Calculated properties

Compound	Symmetry	System	Method	Remark	Result
Pd₇Co	Fm-3m	neutral vacant Pd site (VPd) (next to 12 Pd), Pd-rich case, periodic cell with 32 atoms	HSE06	doubtful: it includes the strain energy of another functional's geometry	formation energy 1.85 eV
Ti₂Hf₅C₇	P-1	O-for-C substitution (OC) (site 2 of 4), 1 out of 14	HSE06	-	D(E) averaged from about 0.4 eV below to about 0.4 eV above E_F 0.117 states/eV per atom
FeCuCa₂O₃Se	P4/nmm	-	PBEsol	-	lowest optical phonon frequency at Γ (imaginary shown as negative) 35.00 cm⁻¹
Sb₂S₂Te	R3m	ultrathin sheet, 3 layers thick	SevenNet-0+D3(BJ) (machine-learned potential)	-	cleaving energy 0.42 J m⁻²
BiNb₄Sc₄As₃	Amm2	-	PBEsol+DMFT	-	largest long-lived d-shell local moment in the paramagnetic state 0.090 Bohr magnetons; largest instantaneous d-shell moment m_inst 1.713 Bohr magnetons; quasiparticle mass enhancement 1.052
In₃Ag(11-20) slab	P-6m2	6.5 Å thick film	r2SCAN+D3(BJ)	doubtful: the cells may differ in a second way, such as a distortion that only some of them made, so their differences needn't come from the stated change	E_surf 0.55 J m⁻²
GaIn₂Sb₃	C2/m	-	r²SCAN	doubtful: it relaxed to a cell whose proportions differ from the given one's by over 8%	D(E) averaged from about 0.4 eV below to about 0.4 eV above E_F 0.351 states/eV per atom; Hill shear modulus 20.00 GPa; aggregate Young's modulus Y (VRH) 51.58 GPa; ν_VRH 0.289; speed of sound (longitudinal, polycrystalline) 3.178 km s⁻¹; shear sound speed (polycrystalline) 1.731 km s⁻¹
ZnNb₄Si(101) slab	P4/mcc	3.9 Å thick film	HSE12	-	calculated E_g 0.00 eV
RbHgTlCl6	P312	(11-20) surface, 10.2 Å film	PBEsol	-	ionization potential (IP) 7.33 eV
In4GaAs4Sb	Cm	(010) surface, 6.5 Å film	HISS	-	calculated min. direct gap 1.407 eV
MgLiCsS₂(100) slab	I-4m2	6.2 Å thick film	HSEsol	doubtful: it includes the strain energy of another functional's geometry	E_surf 0.67 J m⁻²
ScFe4Al8	I4/mmm	Ru substituting for Fe, 1 in 8	PBEsol	-	unit-cell edge length a 8.545 Å; lattice constant c 4.991 Å; average distance from the dopant site to its 10 nearest neighbors 2.561 Å; ΔV_atom/V_atom 1.448 %
Ti4NbGa3	I4/mcm	(101) surface, 9.0 Å film	HSE06	-	D(E) averaged from about 0.2 eV below to about 0.2 eV above E_F 0.484 states/eV per atom; spin polarization near E_F -1.53 %; max. atomic spin moment m_s 1.350 Bohr magnetons
Pt₂Sn₂SSe₇	Cm	ultrathin sheet, 1 monolayer	HSE03	-	calculated E_g 1.47 eV
CuMg₃Sr	P2₁/m	neutral vacant Cu site (VCu), 60-atom host supercell, chemical potentials taken from the elemental phases	r²SCAN	-	formation energy 0.49 eV
Ba2Pd6BAs	R-3m	C substituting for B, 1 in 4	PBEsol	-	substitutional energy 1.47 eV
LiAl3In2S4Se4	P-4	-	r²SCAN	-	ΔH_f -1.03 eV atom⁻¹
Nb₂CN	P-6m2	neutral vacant Nb site (VNb) (next to 6 N), 32-site supercell	PBEsol	-	D(E) averaged from about 0.4 eV below to about 0.4 eV above E_F 0.404 states/eV per atom
CrV₃	P4/mmm	-	r2SCAN+SOC	-	D(E) averaged from about 0.4 eV below to about 0.4 eV above E_F 1.343 states/eV per atom
SnZn₄SiGe₂P₈	Cm	-	r²SCAN	-	volume 20.4 Å3/atom
SnHf₄S₃Se₇	P3m1	P-for-Se substitution (PSe) (site 1 of 7), 14.3% P doping	LDA	doubtful	total magnetic moment per cell 0.056 Bohr magnetons; max. atomic spin moment m_s 0.011 Bohr magnetons
Ni6GeTe2	I4mm	(100) surface, 7.4 Å film	optPBE-vdW	-	D(E) averaged from about 0.2 eV below to about 0.2 eV above E_F 0.860 states/eV per atom
InCsBr₃(010) slab	P-1	15.0 Å thick film	LDA	-	CBM depth below vacuum 3.32 eV
Ag₂Mg₄Sr(001) slab	P4₂/mnm	6.8 Å thick film	HSE06	doubtful: it includes the strain energy of another functional's geometry	E_surf 0.78 J m⁻²